Q: What does DFT-LDA give for Sr$_2$RhCdN (P4/mmm, #123) (+2% [001] uniaxial strain, lateral dimensions fixed)?
A: The electronic density of states near the Fermi level (within about 0.2 eV) is 0.405 states/eV per atom, the strain energy is 7.549 meV/atom and the uniaxial stress (+ tensile, − compressive) is 5.334 GPa.

Task: estimate the HISS result for CaRuPb$_2$O$_6$ (R$\bar{3}$, #148) (R$\bar{3}$ ordering, 57% unlike pairs).
Answer: largest atomic spin magnetic moment 1.753 μB

Q: What does PET-OMat-S (machine-learned potential) give for TaCo$_3$B$_2$ (P6/mmm, #191)?
A: The formation energy is -0.42 eV per atom.

Q: What does DFT (PBEsol) give for YAuZn (Pnma)?
A: The electronic density of states near the Fermi level (within about 0.4 eV) is 0.627 states/eV per atom, the Hill shear modulus is 21.41 GPa, the VRH Young's modulus is 59.89 GPa, the frequency of the highest optical mode at Γ in the computed cell is 199.4 cm^-1, the VRH Poisson's ratio is 0.399 and the longitudinal wave velocity of the polycrystalline aggregate is 3.588 km s⁻¹.

Task: estimate the DFT (PBEsol) result for CaSbAsO$_6$ (P312, #149).
Answer: lowest optical phonon frequency at Γ (imaginary shown as negative) 155.4 cm^-1, one-third of the trace of the high-frequency dielectric tensor 3.637, long-wavelength index of refraction (isotropic average) 1.907 and birefringence (n$_e$ − n$_o$) -0.201

Task: estimate the DFT (PBEsol) result for gamma-TiAl (P4/mmm).
Answer: atomic volume 15.8 Å³ per atom

Q: What does DFT (PBEsol) give for Zr2MoGe2 (P4/mbm) (+1% biaxial strain in the (100) plane)?
A: The atomic volume is 17.6 Å³ per atom.

Task: estimate the PET-OMat-S (machine-learned potential) result for Ca$_2$Fe$_2$Pb$_2$C (C2/m, #12).
Answer: lowest optical phonon frequency at Γ (imaginary shown as negative) 59.96 cm^-1